Computed values

Crystal	Space group	Theory	Phonon-limited resistivity at 300 K [μΩ cm]
Ti4BN3	R-3m, no. 166	DFT-PBEsol	28.6
V3C	Cmcm, no. 63	DFT-PBEsol	21.4